Simulation summary

Task: estimate the PET-OMAD-S (machine-learned potential) result for Pd$_{3}$Zn (space group P6$_{3}$/mmc).
Answer: E$_{f}$ -0.32 eV atom⁻¹

Q: What does DFT-PBEsol give for the (11-20) surface of HfWN2 (space group P-6m2) (7.3 Å film)?
A: The WF is 3.90 eV.

Q: What does DFT (LDA) give for a neutral Cr vacancy in rhombohedral CrCl3 (space group R-3) (32-atom cell)?
A: The net magnetic moment of the simulation cell (spin only) is 18 μB and the maximum site-projected spin moment is 3.092 μB.

Task: estimate the DFT-PBE result for Sr2HfTiO6 (space group I4/m) (remark: doubtful).
Answer: electron effective mass 0.82 m0